Computed values

In2V2O7 (C2/m), gap: HSE06, wavelength: 219, period: 113, width: 34, height: 170 by Meep, on r2SCAN with the gap of HSE06 -> wire-grid extinction ratio at 219 nm 21.6 dB, wire-grid transmittance at 219 nm 28 %